Computed values

HSE06-D3(BJ)//r2SCAN+rVV10 gives the reaction Ru(EtCp)2 → Ru(EtCp)* + EtCp* (Ru(EtCp)2 = bis(ethylcyclopentadienyl)ruthenium) on hydroxylated m-HfO₂(1̄11) (2.3 terminal OH/nm², 2.3 bridging OH/nm²) (surface cell area 1.31 nm²) (remark: not checked against measurements) a reaction energy to the adsorbed products relative to the separated reactants (annealed surface) of 0.52 eV.